DFT results

| Formula | Symmetry | Case | Theory | Remark | Result |
|---|---|---|---|---|---|
| NbW2MoSe8 | Pmm2 | neutral W vacancy (site 2 of 2), 24-atom cell | PBE+D3(BJ) | - | DOS within ~0.4 eV of EF 0.636 states/eV per atom |
| α-SnSe | Pnma | sheet, 2 layers | optB86b-vdW | - | energy of cleavage 0.6 J/m2 |
| AuAg6 | R-3 | - | PET-OMat-S (machine-learned potential) | without LO-TO splitting | ω_max(Γ) 145 1/cm |
| ZrTi2N3 | P-3m1 | neutral zirconium on the titanium site (Zr_Ti), 24-atom host supercell | WC | - | DOS within ~0.4 eV of EF 0.369 states/eV per atom |
| orthorhombic cesium lead tribromide | - | - | PBE0@PBE | - | computed electronic band gap 4.5 eV |
| Pb3SnTe4 | P4/mmm | gold atom occupying a lead lattice site (Au_Pb) (site 2 of 2), 1 in every 12 substituted | PET-OMat-S (machine-learned potential) | - | substitutional energy 1.3 eV |
| wurtzite-derived magnesium germanium nitride | - | oxygen atom occupying a nitrogen lattice site (O_N) (site 1 of 2), 1 in every 16 substituted | DFT-PBEsol | - | lattice parameter a 5.553 angstrom; b 6.633 angstrom; unit-cell edge length c 5.195 angstrom; mean dopant-site bond length (CN = 4) 2.043 angstrom; relative change in mean atomic volume 1.411 % |
| Mg3SiGe2N3P3 | P31m | - | AM05 | - | ⟨ε∞⟩ 7.673; orientationally averaged refractive index in the long-wavelength limit 2.770 |
| InGaAlAs3 | Imm2 | (010) surface plane, thickness t = 6.2 Å | DFT-PBEsol | - | IP 5.0 eV |
| ScAlCO | R-3m | As substituting for C, 1 in 8 | DFT (LDA) | doubtful: it includes the strain energy of another functional's geometry | substitutional energy 0.9 eV |
| β-gallia | C2/m | neutral vacancy on the gallium sublattice (V_Ga) (4-fold site), 30-atom host supercell | PBE+D3(BJ) | - | net spin magnetic moment per cell 3 μB; maximum site-projected spin moment 0.657 μB |
| VFe2Co | P4/mmm | (110) surface plane, thickness t = 8.1 Å | DFT-r2SCAN | doubtful: it includes the strain energy of another functional's geometry | specific surface energy 2.5 J/m2 |
| WMoSSe3 | Pmn21 | nanosheet, 2L | PBE+D3(BJ) | doubtful | E_vac − E_CBM 3.7 eV |
| Sc5InN6 | C2/m | - | DFT-PBEsol | - | shortest interatomic distance 2.190 angstrom |
| lead zirconate titanate 50/50 | Amm2 | (010) surface plane, thickness t = 8.0 Å | BLYP | - | E_vac − E_CBM 2.2 eV |
| Fe4B3 | C2/c | (001) surface plane, thickness t = 11.2 Å | DFT-PBE | - | mean NN distance 1.944 angstrom; slab thickness between the outermost nuclei 10.17 angstrom; shortest interatomic distance 1.802 angstrom |